Computed values

With PET-OMat-S (machine-learned potential), we obtain for indium-site lead (next to 4 S) in In6Se3S5 (R3m, No. 160) (1 in 12) a substitution energy of -0.12 eV.

With r²SCAN, we obtain for scandium-site lutetium in RbKSc2S4 (P-6m2, No. 187) (1 in 8) a substitution energy of -0.36 eV.

With PET-OMat-S (machine-learned potential), we obtain for a substitutional zinc atom (site 2 of 2) in 4H-Ag (1 in 36) a substitution energy of -0.20 eV.

Calculations on copper-site silver in Pt3CuAl2 (P4/mmm, No. 123) (1 in 4) with BEEF-vdW (remark: doubtful: it includes the strain energy of another functional's geometry) yield a substitution energy of 0.33 eV.

With PET-OMat-S (machine-learned potential), we obtain for iron-site copper in orthorhombic FeB4 (1 in 8) a substitution energy of 3.33 eV.

With WC, we obtain for nitrogen-site oxygen (next to 1 Ga and 3 In) in InGaN2 (R3m, No. 160) (1 in 14) (remark: doubtful: it includes the strain energy of another functional's geometry) a substitution energy of -1.97 eV.

Calculations on iridium-site ruthenium (next to 3 Al and 6 Th) in ThIrAl (P31m, No. 157) (1 in 9) with MACE-MPA-0 (machine-learned potential) yield a substitution energy of 0.85 eV.

Calculations on carbon-site silicon (site 2 of 2) in Hf5C3Sn2 (C2/m, No. 12) (1 in 9) with GGA-PBEsol yield a substitution energy of 2.62 eV.

With r²SCAN, we obtain for aluminum-site beryllium (site 1 of 3) in GaAl5As4Sb2 (P2, No. 3) (1 in 10) a substitution energy of 1.30 eV.

With TM, we obtain for Pd substituting for Rh in ZrRh3B (Pm-3m) (1 in 24) (remark: doubtful: it includes the strain energy of another functional's geometry) a substitution energy of 0.86 eV.

Calculations on molybdenum-site iron (site 2 of 2) in ZrWMo2S8 (P3m1, No. 156) (1 in 8) with HSE (remark: doubtful: it includes the strain energy of another functional's geometry) yield a substitution energy of 3.57 eV.

Calculations on scandium-site yttrium (site 1 of 3) in Sc3MnS6 (R3, No. 146) (1 in 9) with r2SCAN+rVV10 (remark: doubtful: it includes the strain energy of another functional's geometry) yield a substitution energy of -0.35 eV.

With GAM, we obtain for tellurium-site sulfur (next to 1 Cd, 2 Hg and 1 Mg) in MgCd2HgTe4 (Pm, No. 6) (1 in 16) a substitution energy of -0.12 eV.

Calculations on silicon-site gallium (site 1 of 6) in PtSi3As2 (P1, No. 1) (1 in 18) with r²SCAN yield a substitution energy of 0.38 eV.

Calculations on Ge substituting for Bi (site 2 of 3) in AgBi3O4Br2 (Amm2) (1 in 9) with HSE yield a substitution energy of 0.66 eV.

Calculations on selenium-site phosphorus (3-fold site) in Co4InSe8 (I-4m2, No. 119) (1 in 16) with r²SCAN yield a substitution energy of 0.40 eV.

With r²SCAN, we obtain for sulfur-site phosphorus in TaNb4Se2S2 (C2/m, No. 12) (1 in 6) a substitution energy of 0.08 eV.

Calculations on silicon-site aluminum (3-fold site) in CeCoSi2 (Cmcm, No. 63) (1 in 16) with PET-OMat-S (machine-learned potential) yield a substitution energy of 0.80 eV.

With r2SCAN+D3(BJ)-ATM, we obtain for silicon-site antimony in Ag2In2SiS6 (Cc, No. 9) (1 in 4) (remark: doubtful: it includes the strain energy of another functional's geometry) a substitution energy of 3.30 eV.

With r2SCAN+rVV10, we obtain for Bi substituting for Sn (next to 6 Ag and 6 Sn) in Pd4Ag5Sn3 (P3m1) (1 in 12) (remark: doubtful) a substitution energy of 0.32 eV.

Calculations on gold-site nickel (next to 9 Au and 1 In) in Au5In (P4/mmm, No. 123) (1 in 20) with PET-OMat-S (machine-learned potential) yield a substitution energy of 0.50 eV.

Calculations on tellurium-site chlorine in CoTe (P4/nmm, No. 129) (1 in 16) with r2SCAN+rVV10 yield a substitution energy of 0.24 eV.

With GGA-PBEsol, we obtain for Pt substituting for Rh in C15 LuRh2 (Fd-3m) (1 in 16) a substitution energy of -0.58 eV.

Calculations on gold-site palladium in AuCu2Zn (I4/mmm, No. 139) (1 in 8) with HSE yield a substitution energy of -0.60 eV.

With HSE, we obtain for nickel-site palladium in SrRuNiSi2 (I-4m2, No. 119) (1 in 5) a substitution energy of -0.65 eV.

Calculations on Hf substituting for Ca in CaCuPtGe2 (I-4m2) (1 in 5) with r2SCAN+D3(BJ)-ATM yield a substitution energy of 1.31 eV.

Calculations on Zr substituting for Ti in ScTiNi4Al2 (P4/mmm) (1 in 4) with PET-OMat-S (machine-learned potential) yield a substitution energy of 0.09 eV.

Calculations on As substituting for P (next to 2 Hf and 4 Zr) in HfZr3P4 (Pm-3m) (1 in 16) with r2SCAN+SOC yield a substitution energy of 0.48 eV.

Calculations on tellurium-site iodine in Nb2Te (P4/nmm, No. 129) (1 in 8) with rVV10 yield a substitution energy of 0.37 eV.

Calculations on Br substituting for P (next to 3 Hf and 3 Zr) in HfZr3Sb2P2 (P3m1) (1 in 8) with PET-OMAD-S (machine-learned potential) yield a substitution energy of 2.54 eV.

Calculations on Fe substituting for Cu in CuSbTe (Pnma) (1 in 8) with r2SCAN+rVV10 (remark: doubtful: it includes the strain energy of another functional's geometry) yield a substitution energy of 0.70 eV.

With r2SCAN+rVV10, we obtain for magnesium-site gallium in BaMgCu2 (R-3m, No. 166) (1 in 8) a substitution energy of -0.76 eV.